Simulation summary

wurtzite GaN (P63mc), Nb on Ga's site, charge +2, no free-carrier scattering, 1e20 defects/cm³, averaged over directions | HSE06 (partly with r2SCAN force constants) + T-matrix and Boltzmann transport (remark: the same calculation in r2SCAN missed its lab check on dopants that give free carriers; the defect's scattering is probably a little low; from a small supercell, whose images affect the defect strongly) | lattice thermal conductivity at 300 K with a boundary scattering length of 20 nm 17.5 W/m·K | lattice thermal conductivity at 300 K with a boundary scattering length of 100 nm 41.6 W/m·K | lattice thermal conductivity at 300 K with a boundary scattering length of 1000 nm 86.4 W/m·K
amorphous In-Ga-Zn-O (In:Ga:Zn = 10:1:1), O atom (bonded to 3 In and 1 Ga at 1.85 to 2.42 Å), defect-free, quenched sample 4 | r2SCAN with semicore states (remark: such values missed their lab check; a learned potential made the glass) | ¹⁷O quadrupole coupling constant (C_Q) -2.36 MHz
CH<sub>2</sub>CCH<sub>2</sub> on the (111) surface of iridium | r2SCAN+rVV10//rev-vdW-DF2 (remark: the same calculation in rev-vdW-DF2 missed its lab check on binding energies) | harmonic ΔG<sub>ads</sub> at 200 °C, 10 Pa -1.66 eV | harmonic ΔG<sub>ads</sub> at 300 °C, 10 Pa -1.38 eV | harmonic ΔG<sub>ads</sub> at 400 °C, 10 Pa -1.11 eV
HCOOH/wz-ZnO(10-10), hydroxylated (terminal OH: 3.0 nm⁻², bridging OH: 3.0 nm⁻², H<sub>2</sub>O: 3.0 nm⁻²), coverage 0.75 per nm², intact | r2SCAN+rVV10 (remark: at best metastable, as a reacted form is lower in r2SCAN+rVV10) | adsorbate charge state from Bader charge analysis (net charge, electron gain negative) -0.05 e | E<sub>vac</sub>(after adsorption) − E<sub>vac</sub>(before adsorption) 0.06 eV
elementary step NHN* + * → NH* + N* on Ru(10-15) | rev-vdW-DF2 | N–N distance at the transition state (breaking bond) 1.78 angstrom | ν‡ (magnitude of the imaginary frequency, fixed slab) 511 cm-1 | net Bader charge of the adsorbate at the transition state -1.14 e | ZPE(TS) − ZPE(reactant state) -0.06 eV
one Rh atom on free-standing monolayer 1H-MoS2 with O in place of both S atoms of one column | HSE06+rVV10 on r2SCAN+rVV10 geometries (remark: the same calculation in r2SCAN+rVV10 missed its lab check; a site away from the opening is lower) | binding strength at the deepest site, measured from the isolated atom (positive if bound) 2.33 eV | ΔE<sub>min</sub> (ref. adatom on pristine sheet) 0.31 eV
intermediate in the aqueous cleavage of the Sn-O bond of Sn(OH)3-OIn(OH)2(H2O) (a cluster model of an oxide of In, Ga, Zn or Sn, such as IGZO or ITO) by HCl, 3 further explicit waters, etchant at 1 mol/L, its parts already together, a path on which the metal first binds the new group; at this point: with the bond whole and a new group other than water on the metal | ωB97M-V/SMD//B3LYP-D4 | Sn-O Wiberg bond order (bond to the leaving group) 0.42 | intrinsic atomic orbital partial charge on the central tin atom 1.84 e | q<sub>IAO</sub>(leaving O) -0.87 e | WBI(Sn–Cl, new bond) 0.62
gas-phase silylation TS for GeCl<sub>4</sub> + SiH<sub>4</sub> → GeCl<sub>3</sub>SiH<sub>3</sub> + HCl, singlet path | ωB97X-D3(BJ) | d(Ge–Cl) of the breaking bond 2.55 angstrom | breaking-bond Ge-Cl MBO 0.52 | d(H–Si) of the breaking bond 1.75 angstrom | breaking-bond H-Si MBO 0.35 | Ge-Si distance (forming bond) 2.67 angstrom | Ge–Si Mayer bond order (forming bond) 0.48
a-TiO<sub>2</sub> with an OH site density of 4.1 sites/nm², reaction [C4H10O3P]H* + Hf(NMe2)4 → [C4H10O3P]Hf(NMe2)3* + HNMe2 (Hf(NMe2)4 = tetrakis(dimethylamido)hafnium) at a full inhibitor layer of butylphosphonic acid (bound by BuPO3H2 + OH* → PC4H10O3* + H2O; 3.4 per nm²), less one molecule per cell,, 1.46 nm² cell, gas at 10 Pa | transition-state theory on r2SCAN+rVV10 (remark: not checked against measurements; an upper limit; one patch of a glass that a learned potential made; the reference layer relaxed to a lower form; with estimated vibrations) | Arrhenius activation energy for desorption of the gaseous product at 250 °C 0.62 eV | log10 of the pre-exponential factor for product desorption in s⁻¹ at 250 °C 17.6 | log10 k<sub>des</sub> (k<sub>des</sub> in s⁻¹) for the gaseous product at 250 °C 11.6 | log10 γ (γ = reaction probability per collision) at 250 °C 0.0
intermediate in the aqueous cleavage of the Si-O bond of Si(OSiH3)2(CH3)-OSiH3 (a cluster model of a low-k organosilicate) by H3PO4, 3 further explicit waters, etchant at 1 mol/L, associative path; at this point: adduct | ωB97M-V/SMD//B3LYP-D4 | Si-O Wiberg bond order (bond to the leaving group) 0.64 | intrinsic atomic orbital partial charge on the central silicon atom 1.76 e | q<sub>IAO</sub>(leaving O) -0.97 e
reaction of HF with SiH(SiH<sub>3</sub>)<sub>2</sub>(OSiH<sub>3</sub>) in water to give SiF(SiH<sub>3</sub>)<sub>2</sub>(OSiH<sub>3</sub>) and H<sub>2</sub>, undissociated molecules at 1 mol/L in pure water, no explicit solvent | LC-ωPBE-D3(BJ)/SMD//B3LYP-D4 (remark: checked against only a few measurements; the continuum hydrates HF too weakly) | Δ<sub>r</sub>G(25 °C) -99.3 kJ/mol
ZrSi<sub>2</sub> (#63) | RPBE + Boltzmann transport (remark: the same calculation in r2SCAN missed its lab check) | phonon-limited electron mean free path at 295 K along the a axis, calculated as ρλ divided by the phonon-limited resistivity 14.2 nm | electron mean free path λ along b at 295 K, from the ρλ product and the phonon-limited resistivity 11.1 nm | electron mean free path λ along c at 295 K, from the ρλ product and the phonon-limited resistivity 14.0 nm | current-weighted electron MFP along a at 295 K 15.9 nm | current-weighted electron mean free path along the b axis at 295 K 11.9 nm | c-axis electron mean free path at 295 K (current-weighted average) 15.4 nm